Calculations on gaseous BaCl2 (name: barium dichloride) with binary-encounter-Bethe (BEB) theory on G0W0 levels//ωB97X-D3(BJ) (remark: not checked against measurements; too low, as an outer core shell is left out) yield a Maxwell-averaged electron ionisation rate coefficient ⟨σv⟩ at T_e = 2 eV of 6.4e-16 m³/s, a Maxwell-averaged electron ionisation rate coefficient ⟨σv⟩ at T_e = 3 eV of 4.8e-15 m³/s, a Maxwell-averaged electron ionisation rate coefficient ⟨σv⟩ at T_e = 5 eV of 2.7e-14 m³/s and a Maxwell-averaged electron ionisation rate coefficient ⟨σv⟩ at T_e = 10 eV of 1.1e-13 m³/s.

Calculations on gaseous Te(OiPr)2 (name: diisopropoxotellurium) with binary-encounter-Bethe (BEB) theory on G0W0 levels//ωB97X-D3(BJ) (remark: not checked against measurements) yield a Maxwell-averaged electron ionisation rate coefficient ⟨σv⟩ at T_e = 2 eV of 9.4e-16 m³/s, a Maxwell-averaged electron ionisation rate coefficient ⟨σv⟩ at T_e = 3 eV of 6.4e-15 m³/s, a Maxwell-averaged electron ionisation rate coefficient ⟨σv⟩ at T_e = 5 eV of 3.8e-14 m³/s and a Maxwell-averaged electron ionisation rate coefficient ⟨σv⟩ at T_e = 10 eV of 1.9e-13 m³/s.

With binary-encounter-Bethe (BEB) theory on G0W0 levels//ωB97X-D3(BJ), we obtain for gaseous RuCl3(OH) (name: trichloro(hydroxo)ruthenium) (remark: not checked against measurements) a Maxwell-averaged electron ionisation rate coefficient ⟨σv⟩ at T_e = 2 eV of 3.7e-16 m³/s, a Maxwell-averaged electron ionisation rate coefficient ⟨σv⟩ at T_e = 3 eV of 3.3e-15 m³/s, a Maxwell-averaged electron ionisation rate coefficient ⟨σv⟩ at T_e = 5 eV of 2.3e-14 m³/s and a Maxwell-averaged electron ionisation rate coefficient ⟨σv⟩ at T_e = 10 eV of 1.2e-13 m³/s.

With binary-encounter-Bethe (BEB) theory on G0W0 levels//ωB97X-D3(BJ), we obtain for gaseous CO (name: carbon monoxide) (remark: not checked against measurements) a Maxwell-averaged electron ionisation rate coefficient ⟨σv⟩ at T_e = 2 eV of 9e-18 m³/s, a Maxwell-averaged electron ionisation rate coefficient ⟨σv⟩ at T_e = 3 eV of 1.5e-16 m³/s, a Maxwell-averaged electron ionisation rate coefficient ⟨σv⟩ at T_e = 5 eV of 1.6e-15 m³/s and a Maxwell-averaged electron ionisation rate coefficient ⟨σv⟩ at T_e = 10 eV of 1.3e-14 m³/s.

With binary-encounter-Bethe (BEB) theory on G0W0 levels//ωB97X-D3(BJ), we obtain for gaseous Si(SiCl3)Cl (name: chloro(trichlorosilyl)silicon) (remark: not checked against measurements) a Maxwell-averaged electron ionisation rate coefficient ⟨σv⟩ at T_e = 2 eV of 5.3e-16 m³/s, a Maxwell-averaged electron ionisation rate coefficient ⟨σv⟩ at T_e = 3 eV of 4.4e-15 m³/s, a Maxwell-averaged electron ionisation rate coefficient ⟨σv⟩ at T_e = 5 eV of 2.9e-14 m³/s and a Maxwell-averaged electron ionisation rate coefficient ⟨σv⟩ at T_e = 10 eV of 1.5e-13 m³/s.

With binary-encounter-Bethe (BEB) theory on G0W0 levels//ωB97X-D3(BJ), we obtain for gaseous MnBr3 (name: manganese tribromide) (remark: not checked against measurements) a Maxwell-averaged electron ionisation rate coefficient ⟨σv⟩ at T_e = 2 eV of 4.7e-16 m³/s, a Maxwell-averaged electron ionisation rate coefficient ⟨σv⟩ at T_e = 3 eV of 4e-15 m³/s, a Maxwell-averaged electron ionisation rate coefficient ⟨σv⟩ at T_e = 5 eV of 2.6e-14 m³/s and a Maxwell-averaged electron ionisation rate coefficient ⟨σv⟩ at T_e = 10 eV of 1.2e-13 m³/s.

With binary-encounter-Bethe (BEB) theory on G0W0 levels//ωB97X-D3(BJ), we obtain for gaseous MoF4Cl2 (name: dichlorotetrafluoromolybdenum) (remark: not checked against measurements) a Maxwell-averaged electron ionisation rate coefficient ⟨σv⟩ at T_e = 2 eV of 1.2e-16 m³/s, a Maxwell-averaged electron ionisation rate coefficient ⟨σv⟩ at T_e = 3 eV of 1.4e-15 m³/s, a Maxwell-averaged electron ionisation rate coefficient ⟨σv⟩ at T_e = 5 eV of 1.2e-14 m³/s and a Maxwell-averaged electron ionisation rate coefficient ⟨σv⟩ at T_e = 10 eV of 8.1e-14 m³/s.

With binary-encounter-Bethe (BEB) theory on G0W0 levels//ωB97X-D3(BJ), we obtain for gaseous CFBr (name: bromofluoromethylene) (remark: not checked against measurements) a Maxwell-averaged electron ionisation rate coefficient ⟨σv⟩ at T_e = 2 eV of 1.4e-16 m³/s, a Maxwell-averaged electron ionisation rate coefficient ⟨σv⟩ at T_e = 3 eV of 1.3e-15 m³/s, a Maxwell-averaged electron ionisation rate coefficient ⟨σv⟩ at T_e = 5 eV of 8.8e-15 m³/s and a Maxwell-averaged electron ionisation rate coefficient ⟨σv⟩ at T_e = 10 eV of 4.6e-14 m³/s.

With binary-encounter-Bethe (BEB) theory on G0W0 levels//ωB97X-D3(BJ), we obtain for gaseous TaCl2Br2 (name: dibromodichlorotantalum) (remark: not checked against measurements) a Maxwell-averaged electron ionisation rate coefficient ⟨σv⟩ at T_e = 2 eV of 6.8e-16 m³/s, a Maxwell-averaged electron ionisation rate coefficient ⟨σv⟩ at T_e = 3 eV of 5.1e-15 m³/s, a Maxwell-averaged electron ionisation rate coefficient ⟨σv⟩ at T_e = 5 eV of 3.2e-14 m³/s and a Maxwell-averaged electron ionisation rate coefficient ⟨σv⟩ at T_e = 10 eV of 1.5e-13 m³/s.

Calculations on gaseous Cr(C6H6) (name: (benzene)chromium) with binary-encounter-Bethe (BEB) theory on Hartree-Fock orbitals with an ωB97M-V threshold (remark: not checked against measurements) yield a Maxwell-averaged electron ionisation rate coefficient ⟨σv⟩ at T_e = 2 eV of 3.7e-15 m³/s, a Maxwell-averaged electron ionisation rate coefficient ⟨σv⟩ at T_e = 3 eV of 1.3e-14 m³/s, a Maxwell-averaged electron ionisation rate coefficient ⟨σv⟩ at T_e = 5 eV of 4.4e-14 m³/s and a Maxwell-averaged electron ionisation rate coefficient ⟨σv⟩ at T_e = 10 eV of 1.5e-13 m³/s.

With binary-encounter-Bethe (BEB) theory on G0W0 levels//ωB97X-D3(BJ), we obtain for gaseous SiH2(SMe) (name: dihydrido(methanethiolato)silicon) (remark: not checked against measurements) a Maxwell-averaged electron ionisation rate coefficient ⟨σv⟩ at T_e = 2 eV of 5.9e-16 m³/s, a Maxwell-averaged electron ionisation rate coefficient ⟨σv⟩ at T_e = 3 eV of 3.8e-15 m³/s, a Maxwell-averaged electron ionisation rate coefficient ⟨σv⟩ at T_e = 5 eV of 2.1e-14 m³/s and a Maxwell-averaged electron ionisation rate coefficient ⟨σv⟩ at T_e = 10 eV of 9.6e-14 m³/s.

With binary-encounter-Bethe (BEB) theory on G0W0 levels//ωB97X-D3(BJ), we obtain for gaseous GaCl(NMe2)2 (name: chlorobis(dimethylamido)gallium) (remark: not checked against measurements) a Maxwell-averaged electron ionisation rate coefficient ⟨σv⟩ at T_e = 2 eV of 7e-16 m³/s, a Maxwell-averaged electron ionisation rate coefficient ⟨σv⟩ at T_e = 3 eV of 5.1e-15 m³/s, a Maxwell-averaged electron ionisation rate coefficient ⟨σv⟩ at T_e = 5 eV of 3.2e-14 m³/s and a Maxwell-averaged electron ionisation rate coefficient ⟨σv⟩ at T_e = 10 eV of 1.6e-13 m³/s.

With binary-encounter-Bethe (BEB) theory on G0W0 levels//ωB97X-D3(BJ), we obtain for gaseous SnCl(NMe2) (name: chloro(dimethylamido)tin) (remark: not checked against measurements) a Maxwell-averaged electron ionisation rate coefficient ⟨σv⟩ at T_e = 2 eV of 6.4e-16 m³/s, a Maxwell-averaged electron ionisation rate coefficient ⟨σv⟩ at T_e = 3 eV of 4.6e-15 m³/s, a Maxwell-averaged electron ionisation rate coefficient ⟨σv⟩ at T_e = 5 eV of 2.7e-14 m³/s and a Maxwell-averaged electron ionisation rate coefficient ⟨σv⟩ at T_e = 10 eV of 1.3e-13 m³/s.

Calculations on gaseous CoH(cod) (name: (1,5-cyclooctadiene)hydridocobalt) with binary-encounter-Bethe (BEB) theory on Hartree-Fock orbitals with an ωB97M-V threshold (remark: not checked against measurements; a ground state's spin is unsure) yield a Maxwell-averaged electron ionisation rate coefficient ⟨σv⟩ at T_e = 2 eV of 1e-15 m³/s, a Maxwell-averaged electron ionisation rate coefficient ⟨σv⟩ at T_e = 3 eV of 5.8e-15 m³/s, a Maxwell-averaged electron ionisation rate coefficient ⟨σv⟩ at T_e = 5 eV of 3.1e-14 m³/s and a Maxwell-averaged electron ionisation rate coefficient ⟨σv⟩ at T_e = 10 eV of 1.5e-13 m³/s.

With binary-encounter-Bethe (BEB) theory on G0W0 levels//ωB97X-D3(BJ), we obtain for gaseous c-Si5H10 (name: cyclopentasilane) (remark: not checked against measurements) a Maxwell-averaged electron ionisation rate coefficient ⟨σv⟩ at T_e = 2 eV of 8.5e-16 m³/s, a Maxwell-averaged electron ionisation rate coefficient ⟨σv⟩ at T_e = 3 eV of 6.7e-15 m³/s, a Maxwell-averaged electron ionisation rate coefficient ⟨σv⟩ at T_e = 5 eV of 4.1e-14 m³/s and a Maxwell-averaged electron ionisation rate coefficient ⟨σv⟩ at T_e = 10 eV of 1.9e-13 m³/s.

With binary-encounter-Bethe (BEB) theory on G0W0 levels//ωB97X-D3(BJ), we obtain for gaseous GaH3(NMe3) (name: trihydrido(trimethylamine)gallium) (remark: not checked against measurements) a Maxwell-averaged electron ionisation rate coefficient ⟨σv⟩ at T_e = 2 eV of 3.8e-16 m³/s, a Maxwell-averaged electron ionisation rate coefficient ⟨σv⟩ at T_e = 3 eV of 3.1e-15 m³/s, a Maxwell-averaged electron ionisation rate coefficient ⟨σv⟩ at T_e = 5 eV of 2e-14 m³/s and a Maxwell-averaged electron ionisation rate coefficient ⟨σv⟩ at T_e = 10 eV of 1.1e-13 m³/s.